crystal & symmetry & theory & remark & E$_{form}$ [eV/atom] \\
\hline
Pd$_{6}$Cu$_{2}$AuZn$_{3}$ & Cmmm, no. 65 & AM05 & doubtful: it includes the strain energy of another functional's geometry & -0.36 \\
MgRuCuSi & F-43m & AM05 & - & -0.17 \\
HfAu$_{2}$ & P6/mmm, no. 191 & r²SCAN & - & -0.48 \\
tetragonal zircon BiVO4 & I41/amd & LDA & - & -2.29 \\